Task: estimate the PET-OMat-S (machine-learned potential) result for Sc3SiSe2 (space group #15).
Answer: ΔE_f -1.36 eV/atom

Task: estimate the DFT-HSE06 result for IrIn3 (space group Pnma) (remark: doubtful: it includes the strain energy of another functional's geometry).
Answer: ΔE_f -0.30 eV/atom